Simulation summary

| Crystal | Case | Method | Remark | EB(C 1s) (EF = 0, calibrated to one experimental line) [eV] |
|---|---|---|---|---|
| clean (0001) surface of ruthenium | C atom (in C2H5S; bonded to 2 H, C and S) of the adsorbed product of the step EtSH → SEt* + H* (EtSH dissociates at a bond to H), surface coverage 0.99 nm⁻² | PBEsol ΔSCF on r²SCAN+rVV10 geometries | its lab check passed, but had no case like this; the product may have lower forms | 284.94 |
| Mo(110) with one threefold-site O atom per two top-layer Mo atoms (2×1 periodicity) | C atom (bonded to 2 H and C, and to 3 Mo of the surface) of intact adsorbed C2H4, surface coverage 0.89 nm⁻² | PBEsol ΔSCF on r²SCAN+rVV10 geometries | a bond of the surface opens | 284.16 |